{"formula": "reaction Ru(Me-amd)(CO)* → Ru(Me-amd)* + CO* on Ru(10-15)", "case": "Me-amd: N,N'-dimethylacetamidinate", "xc": "rev-vdW-DF2", "remark": "this method puts whole depositions too far uphill", "reaction energy (each species adsorbed separately) [eV]": -0.17}
{"formula": "amorphous Al2O3 with 7.2 OH per nm²", "case": "reaction O-H* + Hf(NMe2)4 → O-Hf(NMe2)3* + HNMe2 (Hf(NMe2)4 = tetrakis(dimethylamido)hafnium) at a full inhibitor layer of acetylacetone (enol) (bound by Hacac + OH* → C5H7O2* + H2O; 3.6 per nm²), less one molecule per cell,, 1.11 nm² cell", "xc": "HSE06-D3(BJ)//r2SCAN+rVV10", "remark": "not checked against measurements; one patch of a glass that a learned potential made; the slab has a lower form", "reaction energy (from the separated reactants to the adsorbed products) [eV]": 0.47}
{"formula": "HCOO* → HCO* + O* on Mo(321)", "xc": "rev-vdW-DF2", "remark": "not checked against measurements", "reaction energy (each species adsorbed separately) [eV]": -1.20}
{"formula": "amorphous SiO2 with 4.1×10¹⁴ OH/cm²", "case": "reaction [C11H19O2]* + Mo(CO)6 → [C11H19O2]Mo(CO)5* + CO at a full inhibitor layer of 2,2,6,6-tetramethyl-3,5-heptanedione (enol) (bound by Hthd + OH* → C11H19O2* + H2O; 1.4 per nm²), less one molecule per cell,, 1.45 nm² supercell", "xc": "rev-vdW-DF2//r2SCAN+rVV10", "remark": "not checked against measurements; one patch of a glass that a learned potential made; other bonds change too; the slab has a lower form", "reaction energy (from the separated reactants to the adsorbed products) [eV]": 1.17, "reaction energy (from the separated reactants to the separated products) [eV]": 1.40}
{"formula": "H-covered GaN(0001), with one Si atom in the nearest like top site that isn't bonded to the site", "case": "reaction H* + H* → H2(g) (recombinative desorption) at two neighbouring top atoms (Ga-H and Ga-H), 0.75 ML H coverage, 1.05 nm² surface cell", "xc": "RPBE//r2SCAN+rVV10", "remark": "not checked against measurements; its electronic state is in doubt", "reaction energy (to the separated products) [eV]": 1.81, "desorption energy of the gaseous product [eV]": 0.07}
{"formula": "TiN(100) (clean surface)", "case": "reaction [C6H5N]H* + Hf(NMe2)4 → [C6H5N]Hf(NMe2)3* + HNMe2 (Hf(NMe2)4 = tetrakis(dimethylamido)hafnium) at a full inhibitor layer of aniline (bound by aniline → C6H6N* + ½ H2; 4.5 per nm²), less one molecule per cell,, 1.78 nm² supercell", "xc": "rev-vdW-DF2//r2SCAN+rVV10", "remark": "not checked against measurements", "reaction energy (from the separated reactants to the adsorbed products) [eV]": 1.04, "reaction energy (from the separated reactants to the separated products) [eV]": 1.55}
{"formula": "scission of surface-bound Ir(C2H4)2 into surface-bound Ir(C2H4) and C2H4 on Ir(111)", "xc": "optB88-vdW//rev-vdW-DF2", "remark": "this method puts whole depositions too far uphill", "reaction energy (each species adsorbed separately) [eV]": -0.24}
{"formula": "the reaction NH3* → NH2* + H* on Rh(111) precovered with 7.0 Cl per nm²", "case": "1.01 nm² cell", "xc": "optB88-vdW//rev-vdW-DF2", "remark": "not checked against measurements", "reaction energy (each species adsorbed separately) [eV]": 1.07}
{"formula": "Si(110) slab with one H adsorbed on each Si atom of the top layer", "case": "reaction Si-H* + BuSH → Si-SBu* + H2 (BuSH = butanethiol), 1.25 nm² supercell", "xc": "ωB97M-V//r2SCAN+rVV10", "remark": "not checked against measurements", "reaction energy (from the separated reactants to the adsorbed products) [eV]": -0.76, "reaction energy (from the separated reactants to the separated products) [eV]": -0.71, "desorption energy of the gaseous product [eV]": 0.05}
{"formula": "CH2CH(ads) → CH2(ads) + CH(ads) on CoSi2(111) with Si termination", "xc": "rev-vdW-DF2", "remark": "not checked against measurements", "reaction energy (each species adsorbed separately) [eV]": 0.95}
{"formula": "the reaction Al(CH3)ClF* → AlClF* + CH3* on Al-terminated Al3Ta(110)", "xc": "optB88-vdW//rev-vdW-DF2", "remark": "this method puts whole depositions too far uphill", "reaction energy (each species adsorbed separately) [eV]": 0.73}
{"formula": "SiCl2N(CH3)2(a) → SiClN(CH3)2(a) + Cl(a) step on the C49-TiSi2(021) slab terminated by Si (bulk cell with a < c < b)", "xc": "RPBE//rev-vdW-DF2", "remark": "not checked against measurements", "reaction energy (each species adsorbed separately) [eV]": -0.58}
{"formula": "CH3CH2OH* → CH2CH2OH* + H* on Cu(111)", "xc": "r2SCAN+rVV10//rev-vdW-DF2", "remark": "not checked against measurements", "reaction energy (each species adsorbed separately) [eV]": 0.62}
{"formula": "otherwise H-covered Ge(001) with a (2×1) reconstruction", "case": "reaction SiH3* → SiH* + H2(g) (elimination from an adsorbed fragment; the group's H leaves with one of its own H atoms) at the two atoms of one dimer (Ge-SiH3 and Ge-H), 2.56 nm² surface cell", "xc": "r2SCAN+rVV10", "remark": "not checked against measurements", "reaction energy (to the separated products) [eV]": 2.01, "reaction energy (to the adsorbed products, before desorption) [eV]": 1.97, "desorption energy of the gaseous product [eV]": 0.04}
{"formula": "scission of surface-bound W(CH3)5 into surface-bound W(CH3)4 and CH3 on W(110)", "xc": "rev-vdW-DF2", "remark": "this method puts whole depositions too far uphill", "reaction energy (each species adsorbed separately) [eV]": -0.69}